DFT results

bare GaAs(110) + 5.9 Cl/nm², recoil ejection of GaCl from the surface, outward normal kick, whole GaCl moiety, anchored by 2 Ga-As and 1 Ga-Cl bonds, Ga 1.95 Å below the highest atom, 1.35 nm² cell, 0 K / r²SCAN (remark: not checked against measurements) / frozen-atom removal energy (to take neutral GaCl far away with every atom frozen) 3.23 eV